compound & space group & theory & enthalpy of formation [eV atom⁻¹] \\
\hline
Mg2AgN & Cmcm & r2SCAN meta-GGA & -0.48 \\